First-principles data

We ran r²SCAN+rVV10 on C19H13ClO in Pc, No. 7 and found that its ⟨V_Bader⟩(C) is 10.6 Å³, its ⟨V_Bader⟩(H) is 6.4 Å³, its ⟨V_Bader⟩(O) is 16.6 Å³ and its ⟨V_Bader⟩(Cl) is 32.5 Å³.

When Ni3Zn2B in C2/m is calculated with r2SCAN meta-GGA, the bulk modulus is 184 GPa.

When NbAuZn intermetallic in I4mm, No. 107 is calculated with r2SCAN meta-GGA, the volume per atom is 16.2 Å³ per atom.

We ran r2SCAN meta-GGA on ZrCuAl2 intermetallic in P4/mmm, No. 123 and found that its plasma frequency is 4.90 eV, its root mean square (RMS) electron velocity on the Fermi surface is 6.44 ×10⁵ m/s, its resistivity–mean free path product (ρλ) is 14.1 ×10⁻¹⁶ Ω m², its ω_p,min is 4.63 eV, its maximum plasma frequency is 5.40 eV and its ρ × λ (best axis) is 10.9 ×10⁻¹⁶ Ω m².

We ran r²SCAN+rVV10 shifted to the HSE06 gap on sodium calcium neptunium telluride (Na2CaNpTe4) in P2/m, No. 10 and found that its refractive index at 589 nm at 48° to the c axis is 2.70, its refractive index n at 29° from [100] (λ = 589 nm) is 2.89 and its refractive index for 589 nm light polarised parallel to the b-axis is 2.90.

When thallium lead plutonium bromide (TlPbPuBr6) in P-31c, No. 163 is calculated with r²SCAN+rVV10 shifted to the HSE06 gap, the zero-frequency electronic refractive index is 1.88, the electronic dielectric constant is 3.54, the real refractive index (589 nm) is 1.92, the long-wavelength Δn is 0.040, the Δn at 589 nm is 0.044 and the Abbe number (ν_d) is 30.

We ran HSE06 hybrid DFT on sodium yttrium zinc fluoride (NaYZn2F8) in I422, No. 97 and found that its calculated E_g is 7.11 eV.

When Cs2MoO2S2 in P2_1/c, No. 14 is calculated with r2SCAN meta-GGA, the electronic band gap at the r2SCAN level without SOC is 2.70 eV.